The reaction N-H* + Ru(EtCp)2 → N-Ru(EtCp)* + EtCpH (Ru(EtCp)2 = bis(ethylcyclopentadienyl)ruthenium) on aminated (001) facet of monoclinic HfO2 with bridge sites occupied by NH2 at 3.8 groups/nm² and OH at 3.8 groups/nm² (lateral cell area: 1.06 nm²) was studied in optB88-vdW//r2SCAN+rVV10 (remark: r2SCAN+rVV10 missed its lab check on barriers; the slab has a lower form), where its ΔE‡ relative to the separated reactants equals 1.36 eV.
Within r2SCAN+rVV10, the reaction [C2H5S]* + Ru(EtCp)2 → EtCp* + [C2H5S]Ru(EtCp) (Ru(EtCp)2 = bis(ethylcyclopentadienyl)ruthenium) at a full inhibitor layer of ethanethiol (bound by EtSH → C2H5S* + ½ H2; 5.0 per nm²), less one molecule per cell, on clean TiN(100) (lateral cell area: 1.78 nm²) (remark: not checked against measurements) is found to have a reaction energy from the separated reactants to the separated products of 2.72 eV.
The reaction C8H20NSi* → CH2* + C7H18NSi* at a full inhibitor layer of butyl(dimethylamino)dimethylsilane (bound by SiMe2(nBu)(NMe2) → SiC8H20N* + ½ H2; 2.0 per nm²) on bare W(110) (1.48 nm² cell) was studied in transition-state theory on rev-vdW-DF2//r2SCAN+rVV10 (remark: r2SCAN+rVV10 missed its lab check on layers' densities and losses; the products may lie far above their lowest places; with estimated vibrations), where its log10(k_−1/s⁻¹) for the reverse step at 250 °C equals 3.8.
The reaction Ru(tmm)(CO)3 → Ru(tmm)(CO)2* + CO (Ru(tmm)(CO)3 = tricarbonyl(trimethylenemethane)ruthenium) at a full inhibitor layer of phenol (bound by phenol + OH* → C6H5O* + H2O; 4.1 per nm²), less one molecule per cell, on amorphous SiO2 with 4.1 OH/nm² (at a gas pressure of 10 Pa, in a 1.45 nm² simulation cell) was studied in transition-state theory on rev-vdW-DF2//r2SCAN+rVV10 (remark: not checked against measurements; from a constrained structure, not a true saddle; one patch of a glass that a learned potential made; the constraint may raise the top; the slab has a lower form; with estimated vibrations), where its base-10 logarithm of the unimolecular rate constant from the adsorbed state in s⁻¹ at 250 °C equals -16.0.